First-principles data

We ran GGA-PBEsol on Cl-for-Co substitution at the CSL interface of B20 CoSi(001) and TiN(111) (Ti-terminated) (one impurity atom per 1.15 nm², near-coincidence match of 6:15 surface cells, in-plane rotation 0°, misfit accommodated by straining TiN 1.5% and -2.4%) (remark: not checked against measurements; an idealized interface, with no sites tried inside the TiN; the interface was relaxed in a higher electronic state; the solute relaxes over 1 Å off that site) and found that its segregation energy from a substitutional site in bulk CoSi (negative if bound) (most stable site) is -3.79 eV.

We ran r²SCAN on Sb substituting for Si at the coincidence interface of B20 CoSi(001) with Ta-terminated WC-type TaN(0001) (one impurity atom per 1.54 nm², near-coincidence match of 8:21 surface cells, in-plane rotation 0°, misfit accommodated by straining TaN -0.5% and -1.5%) (remark: not checked against measurements; an idealized interface, with no sites tried inside the TaN; the host has moments that may be an artifact; the interface was relaxed in a higher electronic state) and found that its segregation energy from a substitutional site in bulk CoSi (negative if bound) (most stable site) is -1.18 eV.

We ran RPBE on P substituting Co at the coincidence heterointerface of B20-structure CoSi(001) with O-terminated α-quartz SiO2(0001) (one impurity atom per 1.54 nm², near-coincidence match of 8:7 surface cells, in-plane rotation 0°, misfit accommodated by straining SiO2 2.9% and 1.8%) (remark: not checked against measurements; an idealized interface, with no sites tried inside the SiO2; the partner has distorted; the host has moments that may be an artifact; the interface was relaxed in a higher electronic state; the solute relaxes over 1 Å off that site) and found that its segregation energy from a substitutional site in bulk CoSi (negative if bound) (most stable site) is -4.54 eV.